Simulation summary

We ran r2SCAN+rVV10 on PbCoMnZr (F-43m) (remark: not the ground state; doubtful: the cells may be in different spin or electronic states, so their differences needn't come from the stated change) and found that its cell volume per atom is 17.0 Å^3/atom.

When CrTiNa2Se4 (P2/m) is calculated with MACE-MPA-0 (machine-learned potential), the cell volume per atom is 21.5 Å^3/atom.

When CuLiSrO2 (Imma) (1 + 1 superlattice) is calculated with HSE06 hybrid DFT (remark: doubtful: two programs disagree under PBEsol), the theoretical E_gap is 3.43 eV.

We ran DFT (PBEsol) on V4W (I4/m) and found that its DOS near EF (about ±0.4 eV) is 1.373 states/eV per atom.

When CuTaTi (P4/nmm) is calculated with HSE06 hybrid DFT, the cell volume per atom is 15.6 Å^3/atom.

We ran PET-OMat-S (machine-learned potential) on PtNi3 (P63/mmc) and found that its enthalpy of formation is -0.05 eV atom⁻¹.

We ran DFT-LDA on RhRuMoW (P4mm) (3 + 3 superlattice) and found that its DOS near EF (about ±0.4 eV) is 0.808 states/eV per atom.

When GaAl2WTiHf (P2/m) (2 + 2 superlattice) is calculated with r2SCAN meta-GGA, the mean interatomic distance between hafnium and its 16 nearest neighbouring atoms is 3.097 angstrom and the mean interatomic distance between titanium and its 16 nearest neighbouring atoms is 3.079 angstrom.

When Ba2Zn4Si3Ge (Amm2) is calculated with r2SCAN meta-GGA, the DOS near EF (about ±0.4 eV) is 0.163 states/eV per atom.

We ran r2SCAN meta-GGA on Al2CuCo2Ti (Amm2) and found that its cell volume per atom is 12.3 Å^3/atom.

When Al2IrCo (P4/mmm) (1 + 1 superlattice) is calculated with AM05 (remark: doubtful: the average over energy may be far from the value at the Fermi level itself, and can even change the other way), the DOS near EF (about ±0.4 eV) is 0.348 states/eV per atom.

We ran r2SCAN meta-GGA on ordered IrSn0.5Ge0.5 (P-6m2) (1 + 1 superlattice) and found that its DOS near EF (about ±0.4 eV) is 0.345 states/eV per atom.

When Ni3RuFeCa (P6/mmm) (1 + 1 superlattice) is calculated with OFR2, the magnetic moment is 0.80 μ_B/atom.

When Pt2CoNi2Al3 (R3m) is calculated with DFT (PBEsol), the density is 10.55 g/cm³, the avg. NN distance rNN is 2.512 angstrom, the lattice constant a is 4.147 angstrom, the c-axis lattice parameter is 20.53 angstrom and the mean interatomic distance between platinum and its 8 nearest neighbouring atoms is 2.550 angstrom.

We ran HSE06 hybrid DFT on Mo2Ni3Pt3 (R-3m) (1 + 1 superlattice) (remark: doubtful) and found that its magnetic moment is 0.79 μ_B/atom.

We ran r2SCAN meta-GGA on Ta2NiRh (Pmm2) (3 + 3 superlattice) and found that its DOS near EF (about ±0.4 eV) is 0.894 states/eV per atom.